Q: What does DFT-r2SCAN give for the Ca-In-Ga compound Ca₈In₂Ga [C2/m]?
A: The resistivity times mean free path along worst axis is 150 ×10⁻¹⁶ Ω m² and the spin polarisation of current is 66 %.

Task: estimate the r2SCAN+rVV10 result for CuGeSe₃ [P2₁/m].
Answer: mean Bader charge (Cu) 0.54 e, mean Bader charge (Ge) 0.99 e and mean Bader charge (Se) -0.51 e

Q: What does DFT-r2SCAN give for the copper magnesium scandium selenide CuMgScSe₃ [Cmcm]?
A: The nearest neighbours (Cu–Se) is 2.39 Å, the nearest neighbours (Sc–Se) is 2.69 Å and the nearest neighbours (Mg–Se) is 2.81 Å.

Q: What does DFT-r2SCAN give for the Y-Ni-Ag compound Y₃Ni₂Ag [P4/mmm]?
A: The unscreened plasma energy of free electrons is 5.11 eV, the least unscreened plasma energy over polarisations is 4.36 eV, the lowest plasmon is 12.12 eV, the plasmonic quality −ε1/ε2 at 633 nm is 0.27, the sunlight absorbed by an opaque piece is 41 % and the daylight through a 10 nm film is 44 %.

Task: estimate the DFT-r2SCAN result for the potassium molybdenum hydride K₂MoH₇ [C2/c].
Answer: bulk modulus 40 GPa

Q: What does DFT-HSE06 give for the sodium chromium plutonium sulfide Na₃Cr₂PuS₆ [C2/m]?
A: The theoretical band gap is 1.6 eV.

Task: estimate the DFT-HSE06 result for VRb₃O₃Se [P2₁/m].
Answer: theoretical least direct gap 4.01 eV and theoretical band gap with spin-orbit coupling 3.96 eV

Task: estimate the r2SCAN shifted to the HSE06 gap result for CrTiVSe4 [Cm].
Answer: refractive index at 589 nm (along b) 2.32, refractive index at 589 nm (at 8° from a) 3.91 and refractive index at 589 nm (nearly perpendicular to the ab plane) 4.27

Task: estimate the r2SCAN+U result for KCoScF6 [P312].
Answer: energy above hull 44 meV/atom and density 2.95 g/cm³

Task: estimate the DFT-HSE06 result for the cesium rubidium fluoride Cs₄RbF₆ [R3̄c].
Answer: sizes of the largest moments within atomic spheres (F) 0.16 μB

Q: What does DFT-r2SCAN give for Ni3Zn2Sn2 [R3m]?
A: The resistivity times mean free path along worst axis is 11.4 ×10⁻¹⁶ Ω m².

Q: What does DFT-r2SCAN give for W2MoAl [Ama2]?
A: The mean Bader charge (W) is -0.67 e, the mean Bader charge (Mo) is -0.20 e and the mean Bader charge (Al) is 1.54 e.